We ran r2SCAN+rVV10 on ordered GeSe0.25Te0.75 (Pm) (remark: doubtful: the cells may differ in a second way, such as a distortion that only some of them made, so their differences needn't come from the stated change) and found that its electron effective mass is 0.15 m_e.
When AlAsSiS (P3m1) (+1% biaxial strain in the (0001) plane, other dimensions held) is calculated with rev-vdW-DF2, the electron effective mass is 0.52 m_e.
We ran r2SCAN+D3(BJ) on C10H14O4Pt (P-1) (remark: doubtful) and found that its electron effective mass is 2.67 m_e.
When ordered Sr0.5Ca0.5PdO3 (Amm2) is calculated with r²SCAN, the electron effective mass is 1.17 m_e.
When CuMnO2 (P-1) (+2% uniaxial strain along [100], other dimensions held) is calculated with r²SCAN, the electron effective mass is 1.04 m_e.
When SrCaMgPAs (Cmc21) (+3.6% biaxial strain in the (100) plane, other dimensions held) is calculated with GLLB-SC (remark: doubtful), the electron effective mass is 0.22 m_e.
When Ba3In2O6 (I4/mmm) (+1.5% uniaxial strain along [100], other dimensions held) is calculated with r²SCAN, the electron effective mass is 0.35 m_e.
When ε-Bi2O3 (-3.6% biaxial strain in the (001) plane, other dimensions held) is calculated with GGA-PBEsol, the electron effective mass is 0.52 m_e.
We ran GGA-PBEsol on YScGa2N4 (R3m) and found that its electron effective mass is 0.30 m_e.
We ran GGA-PBEsol on ordered Cd0.75Zn0.25Se (P-43m) and found that its electron effective mass is 0.06 m_e.
When double perovskite Ba2YSbO6 (Fm-3m) (+4.5% shear strain between [110] and [001]) is calculated with HSE, the electron effective mass is 0.39 m_e.
When TlNO2 (P3121) (-1.2% biaxial strain in the (0001) plane) is calculated with r²SCAN, the electron effective mass is 1.01 m_e.
We ran r2SCAN+D3(BJ) on C4H8N2O2Se (P-1) (-0.5% biaxial strain in the (010) plane) (remark: doubtful) and found that its electron effective mass is 4.06 m_e.
We ran GGA-PBEsol on Ba4Zr3O10 (I4/mmm) (at 12 GPa) and found that its electron effective mass is 0.48 m_e.
When PNbO4 (C2/c) is calculated with TASK, the electron effective mass is 0.90 m_e.
We ran rVV10 on GeH3BCl5NSi (P21/m) and found that its electron effective mass is 2.30 m_e.